Computed values

With PBE0-D3(BJ)//ωB97X-D3(BJ), we obtain for the gas-phase dissociation TiCl3(NMe2) → TiCl3 + NMe2 (remark: not checked against measurements) a ΔE_diss(0 K) of 2.99 eV.
Calculations on an O atom (in a molecule with no bond to the surface; bonded to C; accepting 2 H bonds from O) of intact adsorbed MeCHO on amorphous SiO₂ surface at a coverage of 4.1 OH per nm² (coverage 0.69 per nm²) with r2SCAN ΔSCF on r2SCAN+rVV10 geometries (remark: its lab check passed, but had no case like this; one small patch, and a learned potential made the glass; the surface is metastable, as it has a lower form; at best metastable, as a reacted form is lower; less sure, as electrons probably drifted into a level that the hole pulls down) yield an O 1s core-electron binding energy (CEBE) from the adsorbate-free substrate's vacuum level on a scale anchored to one measured line of 539.04 eV, a ΔEB(O 1s) relative to the substrate line of 0.83 eV and a final-state contribution to the O 1s core-level shift relative to the substrate peak of 0.04 eV.
With transition-state theory with Eckart tunneling on ωB97M-V//ωB97X-D3(BJ), we obtain for the gas-phase oxidative addition of HCl to CuI to form CuHClI (remark: this method missed its lab check on rates; needs a change of spin, so may be far slower; may be far slower at low pressure; a path in another spin may be far faster) a decadic logarithm of the infinite-pressure rate coefficient in cm³ s⁻¹ molecule⁻¹ for the triplet route at 100 °C of -46.7, a decadic logarithm of the infinite-pressure rate coefficient in cm³ s⁻¹ molecule⁻¹ for the triplet route at 200 °C of -39.1, a decadic logarithm of the infinite-pressure rate coefficient in cm³ s⁻¹ molecule⁻¹ for the triplet route at 300 °C of -34.2 and a decadic logarithm of the infinite-pressure rate coefficient in cm³ s⁻¹ molecule⁻¹ for the triplet route at 400 °C of -30.7.
With LAK on r2SCAN geometries, we obtain for a Ga atom (bonded to 4 O; 3.16 Å from the defect) at an O vacancy holding two H (charge 0; as two H on metals; the missing O was bonded to 2 Ga and 1 Zn; nearest metals Ga at 1.8 Å, Zn at 2.0 Å, Zn at 2.5 Å, Zn at 2.6 Å and Zn at 3.5 Å) in amorphous Ga-Zn oxide (Ga:Zn = 1:2) (remark: such values missed their lab check; a learned potential made the glass; includes a lasting rearrangement of the glass) a C_Q (e²qQ/h) of ⁷¹Ga of 15.0 MHz.
Calculations on the aqueous cleavage of the Si-O bond of Si(OH)2-O in the ring Si(OH)2O(SiH2O)2 (a cluster model of strained SiO2) by water (3 further explicit waters, in pure water, associative path) with PBE0-D3(BJ)/SMD//B3LYP-D4 (remark: this method missed its lab check) yield a Gibbs free energy of the reactant complex relative to the separated reactants at 25 °C of 9.6 kJ mol⁻¹, a ΔG_TS1 relative to the sum of the isolated reactants (Si–O bond making, T = 25 °C) of 50.4 kJ mol⁻¹, a ΔG of the first intermediate (adduct) vs. separated reactants at 25 °C of 46.1 kJ mol⁻¹, a free energy of intermediate 2 (an adduct) with respect to the isolated reactants at 25 °C of 76.6 kJ mol⁻¹ and a G_rel of the product complex (25 °C, reference: infinitely separated reactants) of 3.2 kJ mol⁻¹.
Calculations on an O atom (bonded to 1 In, 2 Ga and 1 Zn; 3.33 Å from the defect) at interstitial H (charge -1; as H on metal; nearest metals In at 1.8 Å, Ga at 3.0 Å, Ga at 3.0 Å, In at 3.0 Å and Zn at 3.1 Å) in amorphous InGaZnO4 of low density (4.75 g/cm³) with r²SCAN (remark: not checked against measurements; a learned potential made the glass; usually not the lowest form at this charge; without the cell's charged background, about 0.2 eV higher per unit of positive charge; with the core hole its sign may differ) yield a ΔEB(O 1s, initial state) with respect to the pristine-film O average of 0.51 eV and a change in the atom's initial-state O 1s binding energy on introducing the defect of -0.04 eV.
With r2SCAN + T-matrix and Boltzmann transport, we obtain for the point defect Niᵢ in MgO in Fm3̄m (neutral, 1e20 defects/cm³) (remark: this method missed its lab check; rough, as an atom is too loosely held to be harmonic) an average phonon-defect scattering rate at 2 THz of 61 ns⁻¹, an average phonon-defect scattering rate at 3 THz of 250 ns⁻¹, an average phonon-defect scattering rate at 4 THz of 360 ns⁻¹, an average phonon-defect scattering rate at 6 THz of 240 ns⁻¹, an average phonon-defect scattering rate at 8 THz of 220 ns⁻¹ and an average phonon-defect scattering rate at 12 THz of 270 ns⁻¹.
With harmonic transition-state theory on r2SCAN+rVV10//rev-vdW-DF2, we obtain for the reaction O2* → 2 O* on Ru/Si-terminated CsCl-type RuSi(110) precovered with 13.4 O per nm² (0.97 nm² cell) (remark: the same calculation in rev-vdW-DF2 missed its lab check on clean surfaces' barriers; the surface itself rearranges; the layer rearranges into a lower form than its reference; the layer has a lower arrangement that the search missed; the layer rearranges into a higher form than its reference, and a lower one may exist; may include a further rebuilding of the surface; the path may rise further; only an estimate, as no saddle converged) a log10 of the backward rate constant in site⁻¹ s⁻¹ at 300 °C and unit coverages of -21.6.
Calculations on one impact of a neutral 25 eV Ar atom on clean W(110) (incident along the normal, on a line that passes 1.57 Å from W at the top and 1.69 Å from W at the top, slab at 0 K, at the moment of the greatest force on the projectile) with PBEsol on r2SCAN geometries (remark: not checked against measurements; one trajectory, not a mean) yield a potential energy change ΔE_pot from the resting slab and far-off projectile of 14.49 eV.
With r²SCAN, we obtain for tetragonal (P42/nmc) Hf0.25Zr0.75O2 with uncompensated vacancies on 3.12% of the O sites (stress-free, one quasi-random Zr24Hf8O62 cell) (remark: the same calculation in r2SCAN+rVV10 missed its lab check) a ΔE relative to the polar Pca2_1 phase of 34.5 meV per formula unit.
Calculations on gaseous V(OiPr)2⁻ (triplet, anion of: diisopropoxovanadium) with PBE0-D3(BJ)//ωB97X-D3(BJ) yield an electronic energy difference E(quintet) − E(triplet) of 0.20 eV.
Calculations on H₃O⁺-assisted hydrolysis of Sn(OH)₃–OSn(OH)₃ (a cluster mimicking SnO₂) at the Sn–O bond in water (2 further explicit waters, etchant at 1 mol/L, hydrolysis) with r2SCAN-D4/SMD//B3LYP-D4 (remark: this method missed its lab check; includes the metal's uptake of water; the metal may hold too few waters; forms with a further bridge, which can be much lower, were left out) yield a Gibbs free energy of the reactant complex relative to the separated reactants at 25 °C of -87.4 kJ mol⁻¹, a free energy barrier to Sn–O bond breaking measured from the isolated reactants at 25 °C of -31.5 kJ mol⁻¹ and a G_rel of the product complex (25 °C, reference: infinitely separated reactants) of -44.2 kJ mol⁻¹.
With rev-vdW-DF2, we obtain for the decomposition of adsorbed SiH₂N(C(CH₃)(NCH(CH₃)₂))(CH(CH₃)₂) to adsorbed SiHN(C(CH₃)(NCH(CH₃)₂))(CH(CH₃)₂) and adsorbed H on Cu(111) (remark: this method missed its lab check) a reaction barrier measured from the adsorbed reactant of 0.50 eV.
Calculations on O trapped at a vacancy of Ni in Ni2Si in Pnma (the lowest of the inequivalent Ni sites, O next to 2 Si and 2 Ni, including the vacancy's formation, O taken from O2 gas, removed Ni referred to the pure element) with RPBE on rescaled r2SCAN geometries (remark: not checked against measurements) yield a solution energy E_sol excluding zero-point energy of 0.53 eV and a heat of solution with the ZPE correction calculated in r2SCAN of 0.56 eV.
Calculations on MoO2Cl2 adsorbed on a full inhibitor layer of butanal (bound by butanal → C4H7O* + ½ H2; 5.9 per nm²) on bare Mo(110) (1.54 nm² cell) with r2SCAN+rVV10 (remark: it binds more strongly between the inhibitors; the adsorbed precursor is ionized, so this holds only at about one per cell) yield a minimum Mo(molecule)–C(inhibitor) distance of 3.68 Å, a height of the precursor's Mo relative to the undisturbed layer's topmost non-H atom of 1.3 Å and a net molecular charge in the adsorbed state (Bader partitioning) of -0.43 e.
Calculations on a C atom (in C4H10AlO; bonded to 3 H and Al) of reacted AlMe2(OiPr) (split into C4H10AlO (on Ru) and CH4 (with H from the slab, with no bond to the surface)) on Ru(0001), with a full layer of H in fcc hollows (coverage 0.99 per nm²) with r2SCAN ΔSCF on r2SCAN+rVV10 geometries (remark: its lab check passed, but had no case like this; other products may be lower) yield a binding energy of the C 1s photoemission line (zero at the Fermi level, calibrated using one measured line) of 283.32 eV.